gaseous TeMe(NHMe), name: methyl(methylamido)tellurium
functional: r2SCAN-D4//ωB97X-D3(BJ)
remark: not checked against measurements; the ion is at best metastable
electron affinity (adiabatic): 0.26 eV
anion vertical detachment energy: 1.22 eV

monoclinic O₂Zr (#14), copper-on-zirconium substitution (CuZr), charge +1, spin 1, about C1 symmetry, nucleus: O with 2 Zr at 2.07 to 2.10 Å and 1 O at 2.30 Å, 2.72 Å from the atom with the most spin
functional: HSE06 hybrid DFT
remark: a lower, rearranged state exists
principal component of A(¹⁷O) with the smallest absolute value: 33.8 MHz
¹⁷O principal hyperfine coupling constant (middle by magnitude): 35.0 MHz
¹⁷O principal hyperfine coupling constant (largest in magnitude): -138 MHz
core-polarisation term of the isotropic ¹⁷O HFCC: 49.8 MHz

monoclinic ordered Hf₀.₅Zr₀.₅O₂ (#7), carbon-on-oxygen substitution paired with hydrogen in an interstitial position (C_O–Hᵢ), polar orthorhombic phase, Hf and Zr in alternate (001) planes, charge 0, spin 1/2, on the O site with 2 Hf and 1 Zr at a mean 2.11 Å, about C1 symmetry, nucleus: Hf with 6 O at 2.05 to 2.23 Å, 1 C at 2.29 Å and 1 H at 2.48 Å, 2.29 Å from the atom with the most spin
functional: r2SCAN on HSE06 geometries
remark: this charge is never the stable one
N↑ − N↓ in the atom's Voronoi cell: 0.061 electrons

aqueous cleavage of the B-N bond of B(OH)2-NHBH2 (a cluster model of boron nitride) by HF, 3 additional explicit H₂O, etchant at 1 mol L⁻¹, associative reaction path
functional: PBE0-D3(BJ)/SMD//B3LYP-D4
remark: this method missed its lab check; the change with temperature is unreliable
log10 of the pseudo-first-order Eyring rate constant per bond in s⁻¹ at 80 °C and 1 mol/L etchant: 1.9

single W adatom at a close-packed step on the Mo(110) surface
functional: transition-state theory on r2SCAN+rVV10
remark: this method missed its lab check on barriers; the slab's magnetism may be an artefact
step-edge diffusion hop rate per path along the lower side of the step at 25 °C: 0.44 s⁻¹
step-edge diffusion hop rate per path along the lower side of the step at 100 °C: 160 s⁻¹
step-edge diffusion hop rate per path along the lower side of the step at 250 °C: 130000 s⁻¹
step-edge diffusion hop rate per path along the lower side of the step at 400 °C: 5.3e+06 s⁻¹

orthorhombic Si₂Ti (#70), magnesium-on-titanium substitution (MgTi), a shortest, b intermediate, c longest
functional: RPBE
remark: not checked against measurements
formation energy relative to the most stable Mg site in the extreme Ti-rich limit, where a native defect has zero formation energy: 2.10 eV
formation energy relative to the most stable Mg site in the extreme Si-rich limit, where a native defect has zero formation energy: 0.00 eV
relative formation energy of Mg (most stable site = 0) at chemical potentials midway between the two limits: 0.00 eV

amorphous indium zinc oxide with an atomic In:Zn ratio of 1:2, O atom (bonded to 2 In and 2 Zn; 2.92 Å from the defect) at an O vacancy holding two H (charge +2; as one H on metal and a hydroxyl; the missing O was bonded to 2 In and 2 Zn; nearest metals Zn at 2.0 Å, In at 2.1 Å, In at 2.6 Å, Zn at 3.0 Å and Zn at 3.0 Å)
functional: LAK on r2SCAN geometries
remark: such values missed their lab check; a learned potential made the glass
NQCC C_Q for ¹⁷O: -0.89 MHz

wurtzite Al0.75Sc0.25N with Ti on 12.5% of the cation sites and compensating vacancies on 4.17% of the cation sites, stress-free, one quasi-random Al28Sc12Ti6N48 cell, single domain
functional: r2SCAN+rVV10
remark: not checked against measurements
second-order elastic constant C11: 296 GPa
second-order elastic constant C12: 162 GPa
second-order elastic constant C13: 128 GPa
second-order elastic constant C33: 157 GPa
second-order elastic constant C44: 113 GPa

a-InGaZnO₄ (low density, 5.24 g/cc), O atom (bonded to 1 In, 1 Ga and 1 Zn at 1.83 to 2.04 Å), sample 8, generated by quenching, no defect introduced
functional: r2SCAN meta-GGA
remark: such values missed their lab check; a learned potential made the glass
NQCC C_Q for ¹⁷O: 6.07 MHz
EFG tensor asymmetry: 0.22

Si(111), with one H on each top Si atom, etch step (*Si)SiCl3 + HCl(g) → *SiH + SiCl4(g) (HCl breaking the last Si-Si back bond), 1.15 nm² cell
functional: ωB97M-V//r2SCAN+rVV10
remark: r2SCAN+rVV10 missed its lab check on barriers
intrinsic activation energy (relative to the adsorbed reactant): 2.41 eV
energy of the transition state relative to the isolated reactants: 2.21 eV
E_TS − E_products(ads): 2.87 eV
effective barrier including desorption, defined as the largest rise from any state to a later state: 2.41 eV

Me-amd adsorbed on Cu(111), Me-amd: N,N'-dimethylacetamidinate
functional: rev-vdW-DF2
net QTAIM charge on the adsorbate: -0.45 e
work function change upon adsorption at one adsorbate per 0.9 nm²: -1.17 eV
wavenumber of the stiffest harmonic adsorbate mode: 3062 cm⁻¹

gaseous CBrI⁺, doublet, cation of: bromoiodomethylene
functional: ωB97X-D3(BJ)
C-Br internuclear distance: 1.737 Å
C-I internuclear distance: 1.933 Å
angle between the C–Br and C–I bonds: 139 °

interfacial Nb at coincident Mo(001)/TiN(001), solute coverage 1 atom per 0.79 nm², 8:9 coincidence cell, 45° rotation, TiN strained -0.7% and -0.7%
functional: r2SCAN meta-GGA
remark: not checked against measurements; an idealized interface, with no sites tried inside the TiN
segregation energy at the most stable site, relative to a substitutional site in bulk Mo (negative = favorable segregation): -0.58 eV

the gas-phase dissociative ionization e⁻ + Co(CO)2(NO)(CNMe) → Co(CO)(NO)(CNMe)⁺ + CO + 2 e⁻, CNMe: methyl isocyanide
functional: PBE0-D3(BJ)//ωB97X-D3(BJ)
remark: not checked against measurements
0 K thermochemical threshold energy: 8.01 eV

the Σ99 (771)[1-10] symmetric tilt grain boundary in diamond-cubic C
functional: r2SCAN meta-GGA
remark: not checked against measurements
single-crystal cleavage work parallel to the boundary planes: 10.27 J/m²

dissociation of adsorbed SiHN(CH₃)₂ into adsorbed N(CH₃)₂ and SiH on the Si-terminated Mo₃Si(110) surface
functional: harmonic transition-state theory on RPBE//rev-vdW-DF2
base-10 logarithm of the forward reaction rate constant in s⁻¹ at 200 °C: 9.8
base-10 logarithm of the forward reaction rate constant in s⁻¹ at 300 °C: 10.6
base-10 logarithm of the forward reaction rate constant in s⁻¹ at 400 °C: 11.1
log₁₀(k_−1/s⁻¹), reverse step, per site with θ = 1 for each reacting adsorbate, T = 300 °C: 11.1